Ag2HgSiS2Se2 [C2], Te substituting for Se, 1 in 8 by r²SCAN => lattice constant a 13.02 Å, lattice constant b 5.717 Å, lattice constant c 5.751 Å, mean distance from the doped site to its nearest neighbour 2.525 Å, change in volume per atom 1.151 %
Ni-Cu-Al compound Ni$_3$CuAl$_2$ [Cmmm] by r²SCAN => lattice constant a 3.467 Å, lattice constant b 11.27 Å, lattice constant c 3.520 Å
L12 TiPt$_3$ [Pm-3m], Rh$_{Pt}$ defect, 1 in 24 by r²SCAN => lattice constant a 3.916 Å, mean distance from the doped site to its 12 nearest neighbours 2.749 Å, change in volume per atom -0.374 %
TlSnCl3 [R3c] by GGA-PBEsol => lattice constant a 7.899 Å, lattice constant c 17.42 Å
Hf4Se7Te [P3m1], Sb substituting for Se (site 6 of 7), 1 in 21 by r2SCAN+D3(BJ) => lattice constant a 3.776 Å, lattice constant c 25.21 Å, mean distance from the doped site to its 3 nearest neighbours 2.881 Å, change in volume per atom 0.218 %
Sn2HgBi2 [P-1] by GGA-PBEsol => lattice constant a 4.621 Å, lattice constant b 5.317 Å, lattice constant c 6.586 Å, density 10.06 g/cm³, mean distance to the nearest neighbour 3.067 Å, shortest distance between two atoms 3.066 Å
La$_3$PdGe$_3$ (lanthanum palladium germanide) [Imm2] by r²SCAN => lattice constant a 4.282 Å, lattice constant b 4.414 Å, lattice constant c 18.95 Å
Sr$_2$PtPd$_3$Si$_4$ (strontium platinum palladium silicide) [C222], Ni$_{Pd}$ defect (4-fold site), 1 in 9 by r²SCAN => lattice constant a 6.018 Å, lattice constant b 6.027 Å, lattice constant c 10.11 Å, mean distance from the doped site to its 4 nearest neighbours 2.341 Å, change in volume per atom -0.914 %
W-Ru-Pt compound W$_3$Ru$_3$Pt$_2$ [Pmmm] by r²SCAN => lattice constant a 3.902 Å, lattice constant b 3.915 Å, lattice constant c 7.678 Å
La-Au-In compound La$_3$Au$_8$In$_3$ [C2/m] by r²SCAN => lattice constant a 14.69 Å, lattice constant b 9.895 Å, lattice constant c 4.652 Å
Cd4 Se4 Te1 Zn1 [C2] by r²SCAN => lattice constant a 6.120 Å, lattice constant b 30.70 Å, lattice constant c 4.327 Å, density 5.537 g/cm³, mean distance to the nearest neighbour 2.627 Å, mean distance from Se to its 4 nearest neighbours 2.621 Å
beta-GaTe, Sn$_{Te}$ defect, 1 in 16 by r2SCAN+D3(BJ) => lattice constant a 4.106 Å, lattice constant c 16.64 Å, mean distance from the doped site to its 3 nearest neighbours 2.546 Å, change in volume per atom -0.342 %
Cr3Si-type V$_3$Ni, Bi$_{Ni}$ defect, 1 in 8 by r²SCAN => lattice constant a 4.688 Å, mean distance from the doped site to its 12 nearest neighbours 2.730 Å, change in volume per atom 3.415 %
C1 Sb2 Sc2 Y2 [I4/mmm] by r²SCAN => lattice constant a 4.490 Å, lattice constant c 15.69 Å
Ni-In compound Ni$_3$In [P6$_3$/mmc] by GGA-PBEsol => lattice constant a 5.266 Å, lattice constant c 4.165 Å [experiment: a = 5.32, c = 4.24 Å (Ni3Sn type)]
Ga$_3$AlN$_4$ (gallium aluminum nitride) [Pmm2], O$_{N}$ defect (next to 1 Al and 3 Ga), 1 in 16 by r²SCAN => lattice constant a 3.171 Å, lattice constant b 6.342 Å, lattice constant c 4.479 Å, mean distance from the doped site to its 4 nearest neighbours 2.006 Å, change in volume per atom 1.171 %